DFT results

| Formula | Symmetry | Case | Theory | Remark | Result |
|---|---|---|---|---|---|
| Ga5AlP3Sb3 | Pmm2 | neutral vacant gallium site (site 4 of 5), 24-atom host supercell | r²SCAN+D3(BJ) | doubtful: the moment doesn't fit the electron count, so bands are partly filled on this k-mesh | cell spin magnetic moment 1.719 μ_B; highest spin moment of any atom 0.275 μ_B |
| Ti3Nb3Ir2 | Pmm2 | - | optB88-vdW | - | DOS within ~0.4 eV of EF 0.916 states/eV per atom |
| Hf5Rh4Cu | P4/mmm | neutral vacant copper site, 40-atom supercell, elemental reference states | GGA-PBEsol | - | E_form 1.4 eV |
| Bi3AsSe2 | C2/c | neutral vacant selenium site (site 2 of 2), 36-atom supercell, elemental reference states | optB86b-vdW | doubtful: it includes the strain energy of another functional's geometry | E_form 0.8 eV |
| Pt5Ge2 | C2/c | - | GGA-PBEsol | without LO-TO splitting | top zone-centre optical mode 261 cm^-1 |
| NaLi2Sb | Fm-3m | neutral antisite lithium on the antimony sublattice, 32-atom host supercell | B1WC | doubtful | cell spin magnetic moment 0.250 μ_B; highest spin moment of any atom 0.007 μ_B |
| NaMgSb | P4/nmm | lithium dopant on a magnesium site, sublattice concentration 1/8 | r²SCAN | - | calculated largest energy gap near the Fermi level 1.481 eV; calculated energy of the lowest unoccupied state relative to the highest occupied state 0.000 eV |
| CaAu2AgZn2 | P-3m1 | (11-20) surface, 8.9 Å film | r²SCAN | - | work function 3.9 eV |
| Ta7Ni6 | R-3m | niobium dopant on a tantalum site (15-fold site), sublattice concentration 1/28 | r²SCAN+SOC | doubtful: it includes the strain energy of another functional's geometry | substitutional energy 0.1 eV |
| Hf2RuRh | Fm-3m | neutral vacant ruthenium site, 32-atom host supercell | r²SCAN | - | average outward breathing displacement of the defect's nearest neighbours -0.032 Å; maximum change in position of a host atom 0.032 Å |
| BeHg4Se5 | I-4 | phosphorus dopant on a selenium site (next to 4 Hg), 5% P-doped | rMS-RPBEl | - | calculated energy of the lowest unoccupied state relative to the highest occupied state 0.000 eV |
| Au5Ag6Cu | Immm | - | r²SCAN | - | DOS within ~0.4 eV of EF 0.258 states/eV per atom |
| Zr2TiMo3N6 | P312 | S substituting for N, 1 in 18 | DFT-LDA | doubtful: it includes the strain energy of another functional's geometry | substitutional energy 2.1 eV |
| Sr2LaTaO6 | C2/m | - | GGA-PBEsol | - | mh* (harmonic average over directions) 3.317 mₑ; polycrystalline shear modulus in the Voigt-Reuss-Hill approximation 48.37 GPa; Hill Young's modulus EH 129.5 GPa; maximum phonon frequency at Γ (simulation cell) 768.5 cm^-1; Poisson's ratio (Voigt–Reuss–Hill average) 0.339; polycrystalline longitudinal sound velocity 5.501 km s⁻¹ |
| Pb8S3SeTe4 | R-3m | neutral antisite selenium on the lead sublattice (next to 3 S and 3 Te), 32-atom supercell, elemental reference states | HSE | doubtful: it includes the strain energy of another functional's geometry | E_form 2.1 eV |
| Hf2Ti2Se7Te | Pm | isolated sheet, 2-layer-thick film | SCAN+rVV10 | doubtful | work function 5.3 eV |
| Be2Zn2Te3S | Cm | - | DD-RSH-CAM | - | calculated band gap 2.2 eV |
| Ti3Pt4Si4 | Immm | - | r²SCAN | - | D_calc 10.33 g cm⁻³; mean NN distance 2.442 Å; lattice parameter a 3.894 Å; length of lattice vector b 6.769 Å; c-axis lattice parameter 12.64 Å; mean interatomic distance between titanium and its 6 nearest neighbouring atoms 2.793 Å |
| AgZn2AlSe4 | I-42m | - | SevenNet-l3i5 (machine-learned potential) | - | elastic modulus C44 24.86 GPa; Poisson's ratio (Voigt–Reuss–Hill average) 0.347; polycrystalline longitudinal sound velocity 3.981 km s⁻¹; transverse sound velocity vt of the polycrystalline aggregate 1.927 km s⁻¹; θD from the mean sound velocity 222.2 K |
| fergusonite LuNbO4 | C2/c | (010) surface, 5.4 Å film | HSE | - | ionization potential 8.2 eV |
| CdZn2O3 | Cc | neutral O vacancy (site 2 of 3), 36-atom cell | r²SCAN+rVV10 | - | calculated largest energy gap near the Fermi level 1.278 eV; calculated energy of the lowest unoccupied state relative to the highest occupied state 1.278 eV |
| NiAg2Cu4 | I4mm | - | r²SCAN+rVV10 | - | formation enthalpy 0.1 eV per atom |
| TiVCl6 | C2/m | manganese dopant on a vanadium site, sublattice concentration 1/4 | HSE | - | calculated largest energy gap near the Fermi level 1.265 eV; calculated energy of the lowest unoccupied state relative to the highest occupied state 1.265 eV; cell spin magnetic moment 2 μ_B; highest spin moment of any atom 4.543 μ_B |
| PdGe3P2 | P1 | - | r²SCAN | - | calculated band gap 0.0 eV |
| V2Pt2S3Se5 | P1 | chromium dopant on a vanadium site (next to 3 S and 3 Se), sublattice concentration 1/4 | rVV10 | - | substitutional energy 0.5 eV |
| NbTi5O12 | C2/m | neutral vacant titanium site (site 2 of 3), 36-atom supercell, elemental reference states | HSE | doubtful: it includes the strain energy of another functional's geometry | E_form 10.9 eV |
| MgRu2Sn2 | P4/mbm | - | MACE-MPA-0 (machine-learned potential) | - | V/N 18 Å3/atom |
| GaAl3Sb4 | Pm | neutral vacant gallium site, 32-atom host supercell | r²SCAN | - | average outward breathing displacement of the defect's nearest neighbours -0.226 Å; maximum change in position of a host atom 0.250 Å |
| Zr2Ni12Si7 | P-3 | zinc dopant on a silicon site (6-fold site), sublattice concentration 1/14 | MACE-MPA-0 (machine-learned potential) | - | substitutional energy 0.9 eV |
| Pt2Sn3 | R-3c | (10-11)-oriented surface, 8.3-Å-thick slab | r²SCAN+SOC | - | work function 4.4 eV |
| Al2PSb | Pmc21 | (010)-oriented surface, 14.2-Å-thick slab | r²SCAN | - | surface energy σ 0.7 J/m2 |
| C11b Cr2Al | - | sodium dopant on a chromium site, sublattice concentration 1/18 | GGA-PBEsol | - | DOS within ~0.4 eV of EF 0.769 states/eV per atom |